DFT-PBEsol predicts that the (101) surface of Sc4ZrAg (space group P4/mmm) (9.3 Å film) has a work function of 3.31 eV.